Simulation summary

a-NbTiOx (Nb:Ti = 51:49); r2SCAN+rVV10 (remark: a learned potential made the glass; this method failed its lab check; its conductivities tend to be low); Allen-Feldman thermal conductivity at 600 K: 1.14 W/m-K
a-SnGeInZnOx (Sn:Ge:In:Zn = 48:20:16:16); r2SCAN+rVV10 (remark: a learned potential made the glass; this method failed its lab check; its conductivities tend to be low); Allen-Feldman thermal conductivity at 100 K: 0.421 W/m-K; Allen-Feldman thermal conductivity at 150 K: 0.561 W/m-K; Allen-Feldman thermal conductivity at 200 K: 0.657 W/m-K; Allen-Feldman thermal conductivity at 250 K: 0.725 W/m-K; Allen-Feldman thermal conductivity at 400 K: 0.832 W/m-K; Allen-Feldman thermal conductivity at 500 K: 0.864 W/m-K